First-principles data

1. 51R-silicon carbide in R3m: PBE (remark: doubtful: it includes the strain energy of another functional's geometry) formation energy from the elements -0.27 eV per atom; vs measured: SiC (β, cubic, F-43m): formation enthalpy -65.3 kJ/mol, or -0.338 eV/atom (298 K)
2. NbW₂TaSi₅ in Cm: PBE (remark: doubtful: it includes the strain energy of another functional's geometry) formation energy from the elements -0.26 eV per atom
3. orthorhombic nickel germanide in Pnma: MACE-MPA-0 (machine-learned potential) formation energy from the elements -0.31 eV per atom
4. LaAsAl2O6 in R32: PBE formation energy from the elements -2.50 eV per atom
5. Ta₃ZrC₄ in Cmmm: PET-MAD-S 1.6 (machine-learned potential) formation energy from the elements -0.82 eV per atom
6. Sc₂Hf₃C₄P in R3m: PW91 (remark: doubtful: it includes the strain energy of another functional's geometry) formation energy from the elements -0.90 eV per atom
7. LuInScAlO₆ in R3: LDA (remark: doubtful: it includes the strain energy of another functional's geometry) formation energy from the elements -3.19 eV per atom
8. HoCo12B6 in R-3m: PBE formation energy from the elements -0.35 eV per atom
9. KScRu₂O₆ in Amm2: PBEsol (remark: doubtful: it includes the strain energy of another functional's geometry) formation energy from the elements -1.77 eV per atom
10. ordered Ga₀.₈Al₀.₂P₀.₈As₀.₂ in R3m: r²SCAN (remark: doubtful: it includes the strain energy of another functional's geometry) formation energy from the elements -0.55 eV per atom
11. Pb₃SSeTe in P3m1: SevenNet-l3i5 (machine-learned potential) formation energy from the elements -0.50 eV per atom
12. Li₂CuAs in Fm3̄m: r2SCAN+D3(BJ) formation energy from the elements -0.38 eV per atom
13. Zr₃Ta₃Sn₄ in Amm2: vdW-DF-cx (remark: doubtful: it includes the strain energy of another functional's geometry) formation energy from the elements -0.13 eV per atom
14. ordered Mg₀.₅Hg₀.₅La₂Se₄ in I4̄: PBE+D3(BJ) formation energy from the elements -1.69 eV per atom
15. ordered Cd₀.₅Zn₀.₅Se₀.₅Te₀.₅ in I4̄m2: PBE formation energy from the elements -0.53 eV per atom
16. WReS3Te in P3m1: LDA (remark: doubtful: it includes the strain energy of another functional's geometry) formation energy from the elements -0.45 eV per atom
17. In₈N₇P in Cm: SevenNet-l3i5 (machine-learned potential) formation energy from the elements 0.08 eV per atom
18. PbSnO₂Te in I4mm: SevenNet-0 (machine-learned potential) formation energy from the elements -0.94 eV per atom
19. PbSrTi₂O₆ in Fm3̄m: PBE (remark: doubtful: it includes the strain energy of another functional's geometry) formation energy from the elements -2.71 eV per atom
20. Li₂CoRhO₄ in C2/m: LDA (remark: doubtful: it includes the strain energy of another functional's geometry) formation energy from the elements -1.61 eV per atom
21. AlB3N2Sb2 in R3m: revTPSS (remark: doubtful: it includes the strain energy of another functional's geometry) formation energy from the elements 0.27 eV per atom
22. ZnSiN2 in P3m1: WC formation energy from the elements -0.59 eV per atom
23. ScPb2NbO6 in P4/mmm: PBE formation energy from the elements -2.24 eV per atom
24. CaOsO3 in I4/mcm: LDA (remark: doubtful: it includes the strain energy of another functional's geometry) formation energy from the elements -2.05 eV per atom